{"formula": "Si", "case": "Pt_Si–S_Si pair, total spin moment of 0 μB in the +2 charge state and 1 μB in the +1 charge state", "xc": "DD-r2SCAN", "(+2/+1) defect level above the top of the valence band [eV]": 0.26, "(+2/+1) defect level below the bottom of the conduction band [eV]": 0.89}
{"formula": "MgAl2O4 spinel", "sg": "Fd-3m", "case": "point defect Zr_Mg", "xc": "DD-RSH-CAM", "remark": "less sure for a partly filled d or f shell; the host's gap may be too wide", "(+2/+1) defect level above the top of the valence band [eV]": 6.58, "(+2/+1) defect level below the bottom of the conduction band [eV]": 2.65, "(+1/0) defect level above the top of the valence band [eV]": 7.81, "(+1/0) defect level below the bottom of the conduction band [eV]": 1.42}
{"formula": "rhombohedral LaAlO3", "sg": "R-3c", "case": "point defect Mo_Al", "xc": "DD-RSH-CAM", "remark": "less sure for a partly filled d or f shell; r2SCAN misplaces the host's 4f levels; the host's gap may be too wide", "(0/-1) defect level above the top of the valence band [eV]": 6.13, "(0/-1) defect level below the bottom of the conduction band [eV]": 0.29}
{"formula": "O at an interstitial site in amorphous Ga-Zn oxide (Ga:Zn = 2:1 at. ratio)", "case": "at a site where it rests at charge 0 as a peroxide ion, with O bonded to Ga at 1.95 Å, Zn at 2.03 Å, Ga at 2.03 Å, and O bonded to Ga at 1.99 Å, Zn at 2.22 Å", "xc": "DFT-HSE06", "remark": "a learned potential made the glass; not checked against measurements, and a related check on crystals missed; one site in one model; includes a lasting rearrangement of the glass", "(0/-2) defect level above the top of the valence band [eV]": 1.38}
{"formula": "an adatom of Cl on free-standing monolayer MoS2 (2H) under 2% biaxial compression", "xc": "r2SCAN+rVV10 + SOC", "remark": "such values missed their lab check", "(+1/0) defect level above the top of the valence band [eV]": 0.12, "(+1/0) defect level below the bottom of the conduction band [eV]": 1.81, "position of the +1/0 defect transition level relative to E_vac [eV]": -5.92, "(0/-1) defect level above the top of the valence band [eV]": 1.07, "(0/-1) defect level below the bottom of the conduction band [eV]": 0.85, "position of the 0/-1 defect transition level relative to E_vac [eV]": -4.96}
{"formula": "sinoite (Si2N2O)", "case": "point defect O_N, total spin moment of 0 μB in the +1 charge state and 1 μB in the 0 charge state", "xc": "DFT-r2SCAN", "remark": "one charge is never the lowest (negative U); this method missed its lab check", "(+1/0) defect level above the top of the valence band [eV]": 3.92, "(+1/0) defect level below the bottom of the conduction band [eV]": 1.71}
{"formula": "zircon (ZrSiO4)", "case": "point defect B_O", "xc": "r2SCAN with HSE06 band edges", "remark": "an unsure finite-size correction; the host's gap may be too narrow", "(+5/+3) defect level above the top of the valence band [eV]": 2.68, "(+5/+3) defect level below the bottom of the conduction band [eV]": 3.77}
{"formula": "monoclinic HfO2", "case": "Sr_Hf–Ta_Hf pair, ground-state configuration in each charge state", "xc": "DFT-HSE06", "remark": "not checked against measurements", "(-1/-2) defect level above the top of the valence band [eV]": 5.01, "dε(-1/-2)/dP, referenced to the VBM [meV/GPa]": 13, "d(E_C − E_T)/dp, -1/-2 level [meV/GPa]": -13}
{"formula": "Mg1 O2 Zn1", "sg": "Pmc21", "case": "point defect Be_Zn, alloy with an ordered atomic arrangement", "xc": "DD-RSH-CAM", "remark": "the host's gap may be too wide", "(+2/+1) defect level above the top of the valence band [eV]": 0.99, "(+2/+1) defect level below the bottom of the conduction band [eV]": 4.75, "(+1/0) defect level above the top of the valence band [eV]": 1.82, "(+1/0) defect level below the bottom of the conduction band [eV]": 3.91}
{"formula": "2H-WSe2", "sg": "P63/mmc", "case": "Re on W's site, net spin 1 μB at charge 0 and 0 μB at charge -1", "xc": "DFT-r2SCAN", "remark": "one charge would lose its carrier to a band; probably too deep; this method missed its lab check", "(0/-1) defect level above the top of the valence band [eV]": 1.17, "(0/-1) defect level below the bottom of the conduction band [eV]": -0.09}
{"formula": "anatase TiO2", "case": "point defect Pd_Ti", "xc": "DD-RSH-CAM", "remark": "less sure for a partly filled d or f shell; a charge may not be stable", "(+2/+1) defect level above the top of the valence band [eV]": 1.40, "(+2/+1) defect level below the bottom of the conduction band [eV]": 3.26, "(+1/0) defect level above the top of the valence band [eV]": 1.42, "(+1/0) defect level below the bottom of the conduction band [eV]": 3.24, "(-1/-2) defect level above the top of the valence band [eV]": 3.69, "(-1/-2) defect level below the bottom of the conduction band [eV]": 0.97}
{"formula": "α-quartz SiO2", "case": "C_O–Li_i pair, total spin moment of 1 μB in the 0 charge state and 0 μB in the -1 charge state", "xc": "DD-r2SCAN", "(0/-1) defect level above the top of the valence band [eV]": 6.21, "(0/-1) defect level below the bottom of the conduction band [eV]": 4.37}
{"formula": "4H-SiC", "sg": "P63mc", "case": "Ti on Si's site next to a vacancy of Si, on the hexagonal site of Si and the quasi-cubic site of Si, net spin 3 μB at charge -1 and 2 μB at charge -2", "xc": "HISS", "remark": "the same atoms are lower as another defect; the spin is unsure; this method missed its lab check", "(-1/-2) defect level above the top of the valence band [eV]": 2.52, "(-1/-2) defect level below the bottom of the conduction band [eV]": 1.16}
{"formula": "Al1 N1", "case": "Ca_Al–Ge_Al pair, ground-state configuration in each charge state", "xc": "DFT-r2SCAN", "remark": "the pair may not be bound; not checked against measurements", "(0/-2) defect level above the top of the valence band [eV]": 4.46, "dε(0/-2)/dP, referenced to the VBM [meV/GPa]": 29, "d(E_C − E_T)/dp, 0/-2 level [meV/GPa]": 14}
{"formula": "Al3 As4 In1", "sg": "P-43m", "case": "point defect Ir_Al, alloy with an ordered atomic arrangement", "xc": "r2SCAN with HSE06 band edges", "remark": "spin-orbit coupling matters here, and is left out; less sure for a partly filled d or f shell; a charge may not be stable", "(+2/+1) defect level above the top of the valence band [eV]": 0.25, "(+2/+1) defect level below the bottom of the conduction band [eV]": 1.90}
{"formula": "HfZrO4", "sg": "Pc", "case": "Sc on Hf's site next to interstitial H, net spin 1 μB at charge +1 and 0 μB at charge 0, in a metastable form at charge +1", "xc": "DFT-HSE06", "remark": "the host itself traps this carrier about as well", "(+1/0) defect level above the top of the valence band [eV]": 0.50, "(+1/0) defect level below the bottom of the conduction band [eV]": 5.12}